DFT results

Q: What does r2SCAN with semicore states give for a Zn atom (bonded to 5 O at 1.95 to 2.29 Å) in a-InGaZnO4 (cooling rate 270 K/ps) (defect-free, melt-quenched sample 3) (remark: such values missed their lab check; a learned potential made the glass; the sign means little, as η is near 1)?
A: The quadrupole coupling C_Q of ⁶⁷Zn is 22.4 MHz.

Task: estimate the PBE0-D3(BJ)//ωB97X-D3(BJ) result for the gas-phase dissociative ionization e⁻ + Hf(NMe2)2(OMe) → Hf(NMe2)(OMe) + NMe2⁺ + 2 e⁻ (remark: not checked against measurements; a ground state's spin is unsure; the ion is taken intact, though it has a lower isomer).
Answer: thermochemical threshold energy at 0 K 12.44 eV

Q: What does r2SCAN-D4//PBE0-D3(BJ) give for gaseous Fe(acnac)3 (acnac: 4-methylamino-3-penten-2-onato) (remark: a ground state's spin is unsure)?
A: The energy of the sextet relative to the doublet is 24.3 kJ/mol and the energy of the quartet relative to the doublet is 57.1 kJ/mol.

Task: estimate the optB88-vdW//rev-vdW-DF2 result for the reaction Mo(PhEt)2* → Mo(cyclo[C(CHCH3)CHCHCHCHCH])(PhEt)* + H* on Mo(110) precovered with 4.6 CN per nm² (1.75 nm² cell, PhEt: ethylbenzene) (remark: the same calculation in rev-vdW-DF2 missed its lab check on clean surfaces' barriers; any barrier to entering the layer is left out).
Answer: energy of the transition state relative to the gas-phase reactant -1.11 eV

Task: estimate the LAK on r2SCAN geometries result for an O atom (bonded to 4 In; 3.17 Å from the defect) at interstitial H (charge +1; as a hydroxyl; nearest metals Zn at 2.4 Å, Ga at 2.5 Å, In at 2.6 Å, In at 2.7 Å and In at 2.7 Å) in amorphous In-Ga-Zn oxide (In:Ga:Zn = 2:1:1) (remark: such values missed their lab check; a learned potential made the glass).
Answer: quadrupole coupling C_Q of ¹⁷O -1.42 MHz

Q: What does TASK on r2SCAN geometries give for InGaZnO4 (R3m) with Ti on 25% of the In sites (3.1×10²¹ cm⁻³) (crystal with Ga and Zn in separate layers, periodic array of neutral dopants, at the undoped r2SCAN lattice, no spin-orbit coupling) (remark: not checked against measurements; dopant states pin the Fermi level, so the carrier count is an estimate)?
A: The Fermi level above the conduction band edge is 0.377 eV.

Q: What does DFT-r2SCAN give for the 17 O atoms (those within 4 Å of the defect) at an O vacancy holding two H (charge 0; as two H on metals; the missing O was bonded to 4 In; nearest metals In at 2.1 Å, In at 2.4 Å, In at 2.7 Å, In at 2.8 Å and In at 3.5 Å) in amorphous In2O3 (remark: not checked against measurements; a learned potential made the glass; includes a lasting rearrangement of the glass)?
A: The mean initial-state O 1s binding-energy shift (relative to the same atoms without the defect) is 0.06 eV.

Task: estimate the B2GP-PLYP-D3(BJ)//ωB97X-D3(BJ) result for gaseous Al(OEt)3 (name: triethoxoaluminium) (remark: not checked against measurements).
Answer: vertical ionization energy 10.00 eV, adiabatic ionization energy 9.42 eV, adiabatic electron affinity 0.08 eV and anion vertical detachment energy 1.25 eV

Q: What does r2SCAN ΔSCF on r2SCAN+rVV10 geometries give for a C atom (bonded to 3 H and N; one of 8 alike) of intact adsorbed Hf(NMe2)4 on bare W(110) (coverage 0.88 per nm²) (remark: not checked against measurements; at best metastable, as a reacted form is lower)?
A: The initial-state part of the C 1s shift (relative to C bonded to 3 H and N in gaseous Hf(NMe2)4, after adding the adsorbate-free surface's work function) is 1.87 eV.

Task: estimate the DFT-r2SCAN result for an O atom (bonded to 2 In and 1 Ga; 2.23 Å from the defect) at interstitial H (charge +1; as a hydroxyl; nearest metals Ga at 2.5 Å, Ga at 2.6 Å, In at 2.7 Å, In at 3.0 Å and In at 3.0 Å) in amorphous oxide of In and Ga in the atomic ratio 1:1 (remark: such values missed their lab check; a learned potential made the glass).
Answer: quadrupole coupling C_Q of ¹⁷O 5.43 MHz and field-gradient asymmetry η 0.45

Q: What does ωB97X-D3(BJ) give for gaseous MoCp(NO)⁺ (doublet, cation of: (cyclopentadienyl)(nitrosyl)molybdenum)?
A: The shortest Mo-C distance (center to ligand) is 2.233 Å, the longest Mo-C distance (center to ligand) is 2.338 Å, the Mo-N distance is 1.815 Å and the Cp-Mo-N angle is 122 degrees.

Q: What does harmonic transition-state theory on rev-vdW-DF2 give for SiHCH3* dissociation to SiCH3* + H* at the (0001) surface of cobalt (remark: this method missed its lab check on barriers)?
A: The log10 of the forward rate constant in s⁻¹ (200 °C) is 12.8, the log10 of the forward rate constant in s⁻¹ (300 °C) is 12.8, the log10 of the forward rate constant in s⁻¹ (400 °C) is 12.8 and the log10 of the backward rate constant in s⁻¹ (300 °C, per site at unit coverages) is 11.2.

Q: What does transition-state theory on optB88-vdW//r2SCAN+rVV10 give for (1,3-cyclohexadiene)(p-cymene)ruthenium adsorbed on a full inhibitor layer of acetic acid (bound by AcOH + OH* → C2H3O2* + H2O; 3.4 per nm²), less one molecule per cell, on amorphous SiO2 surface bearing 4.1 OH groups per nm² (1.45 nm² periodic slab model) (remark: not checked against measurements; one patch of a glass that a learned potential made; the slab has a lower form; with estimated vibrations)?
A: The Arrhenius activation energy of molecular desorption (250 °C) is 1.09 eV, the log10 of the rate constant of molecular desorption in s⁻¹ (150 °C) is 5.9, the log10 of the rate constant of molecular desorption in s⁻¹ (250 °C) is 8.4 and the log10 of the rate constant of molecular desorption in s⁻¹ (350 °C) is 10.1.

Q: What does DFT-r2SCAN give for an O atom (bonded to 4 Zn; 3.51 Å from the defect) at an O vacancy holding one H (charge +1; as H on metal; the missing O was bonded to 4 Zn; nearest metals Zn at 1.7 Å, Zn at 2.1 Å, Zn at 2.8 Å, Zn at 3.2 Å and Zn at 3.6 Å) in amorphous oxide of Ga and Zn in the atomic ratio 1:5 (remark: such values missed their lab check; a learned potential made the glass; includes a lasting rearrangement of the glass)?
A: The quadrupole coupling C_Q of ¹⁷O is -2.85 MHz and the field-gradient asymmetry η is 0.47.

Task: estimate the PBE0-D3(BJ)//ωB97X-D3(BJ) result for the gas-phase dissociative electron attachment e⁻ + AlBr3(SMe2) → AlBr3⁻ + Me2S (remark: not checked against measurements).
Answer: thermochemical threshold energy at 0 K -0.29 eV

Task: estimate the PBEsol on r2SCAN geometries result for the intrinsic stacking fault on (111) in ZnSe (F-43m).
Answer: step in an electron's potential energy across the fault (going towards the cation face) 0.008 eV